Computed values

| Formula | Case | Theory | Remark | Quadrupole coupling C_Q of ⁶⁷Zn [MHz] | Field-gradient asymmetry η |
|---|---|---|---|---|---|
| InGaZnO4 (amorphous, quench rate = 270 K/ps) | Zn atom (bonded to 4 O at 1.91 to 2.03 Å), undefected host, quenched structure no. 7 | r²SCAN | such values missed their lab check; a learned potential made the glass | 18.2 | 0.63 |